Simulation summary

first transition state for In–P bond cleavage in In(OH)$_2$(H$_2$O)-PH$_2$ (InP cluster model) by HCl in water, 3 further explicit waters, etchant at 1 mol/L, its parts already together, a path on which the metal first binds the new group; at this point: In-Cl forms and In-O breaks by ωB97M-V/SMD//B3LYP-D4 -> In-P Wiberg bond order (bond to the leaving group) 0.91, intrinsic atomic orbital charge on the central In 1.25 e, intrinsic atomic orbital charge on the leaving P -0.25 e, In-Cl Wiberg bond order (forming bond) 0.22